Calculated properties

With r2SCAN meta-GGA, we obtain for the (100) facet of Ag8 Au1 (space group I4/mmm) (4.3 Å thick layer) a surface energy γ of 1.1 J m-2.
Calculations on the (0001) facet of As3 Bi1 (space group R-3m) (3.7 Å thick layer) with WC (remark: doubtful: it includes the strain energy of another functional's geometry) yield a surface energy γ of 0.2 J m-2.
Calculations on the (100) facet of ordered Cd0.6Zn0.4Se0.4Te0.6 (space group Imm2) (8.7 Å thick layer) with PET-OMAD-S (machine-learned potential) yield a surface energy γ of 0.3 J m-2.
With HSE06 hybrid DFT, we obtain for the (110) surface of Hf5Rh4Cu (space group P4/mmm) (6.9 Å film) (remark: doubtful: it includes the strain energy of another functional's geometry) a surface energy γ of 1.6 J m-2.
With PET-OMat-S (machine-learned potential), we obtain for the (110) facet of C1 Cr3 N1 (space group Cmcm) (10.5 Å thick layer) a surface energy γ of 2.5 J m-2.
With MACE-MPA-0 (machine-learned potential), we obtain for the (110) facet of Bi2 Ge2 O7 (space group C2/m) (5.7 Å thick layer) a surface energy γ of 0.6 J m-2.
With r2SCAN meta-GGA, we obtain for the (11-20) facet of strontium metatantalate (space group P-31m) (10.6 Å thick layer) a surface energy γ of 1.0 J m-2.
Calculations on the (100) facet of Ga2 In1 P2 Sb1 (space group Imm2) (8.1 Å thick layer) with r2SCAN meta-GGA yield a surface energy γ of 0.6 J m-2.
Calculations on the (11-20) surface of SrPt2Si (space group P6222) (10.3 Å film) with MS0 (remark: doubtful: it includes the strain energy of another functional's geometry) yield a surface energy γ of 1.4 J m-2.
With r²SCAN+D3(BJ)-ATM, we obtain for the (100) surface of Rh2Sb (space group Pnma) (5.7 Å film) a surface energy γ of 1.2 J m-2.
With MACE-MPA-0 (machine-learned potential), we obtain for the (110) facet of Al1 In2 P3 (space group Cmc21) (11.9 Å thick layer) a surface energy γ of 0.6 J m-2.
With r²SCAN+D3(BJ), we obtain for the (101) facet of Ge1 Ta2 (space group I4/mcm) (6.0 Å thick layer) a surface energy γ of 2.7 J m-2.